First-principles data

trigonal SrSnTeO6 in P312 by r2SCAN meta-GGA -> calculated min. direct gap 3.643 eV
KScO2 in P4/nmm by r2SCAN-L -> calculated min. direct gap 3.889 eV